Simulation summary

According to DFT (LDA), an anatase TiO2 supercell of 8 formula units with 1 Ti replaced by Al and 1 Li added interstitially (energetically preferred among sampled configurations, mechanically free) (remark: the same calculation in r2SCAN+rVV10 missed its lab check; these methods wrongly put other TiO2 phases below rutile) has an energy relative to the rutile phase of -77.1 meV per formula unit.